According to HSE06 at r2SCAN's lattice, C substituting for Si paired with Cu at an interstitial site in alpha-quartz O2Si (P3221) (charge +2, C1 symmetry) has a mean C–O distance (defect C to 3 O neighbours) of 1.279 angstrom.